Within LDA, Pt3Se6Te2V (space group P3m1, #156) (+2% uniaxial strain along [11-20]) is found to have a total magnetic moment per atom of 0.13 Bohr magnetons per atom.